Simulation summary

When MnFe2Ni3 (space group P4/mmm) is calculated with PET-OMat-S (machine-learned potential), the cell volume per atom is 11.7 Å3/atom.